Compound & Symmetry & Case & Method & Remark & CQ(⁴⁵Sc) [MHz] \\
\hline
wurtzite GaN & P63mc & Sc on Ga's site next to Zn on Ga's site, charge 0, spin 1/2, about Cs symmetry, nucleus: Sc with 4 N at 2.06 Å, part of the defect, 5.05 Å from the atom with the most spin & PBEsol on HSE06 geometries & not checked against measurements & -4.97 \\